WC run on BaMgSbH (P3m1) finished: cell volume per atom = 24.5 Å³/atom
DFT (r2SCAN) run on AlPt (Pmma) finished: D(E) averaged from about 0.4 eV below to about 0.4 eV above E_F = 0.297 states/eV per atom, highest Γ-point phonon frequency of the simulation cell = 302.4 cm-1
DFT (r2SCAN) run on Co2NiAl3 (C2/m), -3% equibiaxial strain in (001) (remark: without LO-TO splitting) finished: top zone-centre optical mode = 450 cm-1
rVV10 run on CdI2-type VI2, uniaxial strain ∥ [1-100]: -1.5% finished: lowest optical phonon frequency at Γ (imaginary shown as negative) = 87.69 cm-1
SOGGA11 run on MgCdHg2S4 (Pm) finished: cell volume per atom = 27.3 Å³/atom
DFT (r2SCAN) run on NbTiMo2 (F-43m), using the NbWMo2 cell parameters finished: average nearest-neighbor distance = 2.760 Å, average nearest-neighbor distance at the 8-coordinate Ti site = 2.760 Å
DFT (PBEsol) run on NbVMn2 (Fm-3m) (remark: doubtful) finished: average v_F = 3.501 10⁵ m/s
DFT (LDA) run on TiRh2 (P6_3/mmc) finished: cell volume per atom = 13.7 Å³/atom
PET-OMAD-S (machine-learned potential) run on δ′-Ti2N (remark: without LO-TO splitting) finished: top zone-centre optical mode = 655 cm-1
r2SCAN+D3(BJ) run on HfSiO4 (I4_1/amd) finished: lowest optical phonon frequency at Γ (imaginary shown as negative) = 139.7 cm-1, orientationally averaged electronic relative permittivity ε_r,∞ = 3.705, static refractive index n(0) averaged over directions = 1.925, double refraction (n_e − n_o) = 0.051 [experimental value: HfSiO4 (phase not stated): electronic permittivity 3.8]
DFT (PBEsol) run on LuCuOS (Cmme) (remark: without LO-TO splitting) finished: top zone-centre optical mode = 567 cm-1
DFT (r2SCAN) run on TiIrCu (Cmcm), at 2.5 GPa finished: cell volume per atom = 13.8 Å³/atom